DFT results

Q: What does r²SCAN give for EuY(BO3)2 (R-3)?
A: The in-plane (ab) electron effective mass is 15 m0 and the me*[001] is 28 m0.

Task: estimate the HSE06 result for C9H10AgClN6O4 (P-1).
Answer: calculated minimum vertical gap between the valence and conduction bands 3.48 eV and calculated fundamental gap including spin–orbit effects 3.45 eV